Simulation summary

With DFT (r2SCAN), we obtain for an H atom (neighbours Ga at 1.59 Å (which has 3 O); nearest O at 2.53 and 2.59 Å) at an O vacancy holding two H (charge +2; as one H on metal and a hydroxyl; the missing O was bonded to 1 In and 2 Ga; nearest metals Ga at 1.8 Å, In at 2.2 Å, Ga at 2.5 Å, Ga at 3.4 Å and Ga at 3.8 Å) in amorphous In-Ga-Zn oxide (In:Ga:Zn = 2:3:1) (remark: such values missed their lab check, which had only other elements; a learned potential made the glass) a ²H quadrupolar coupling constant (C_Q) of 0.065 MHz and an electric field gradient asymmetry parameter of 0.17.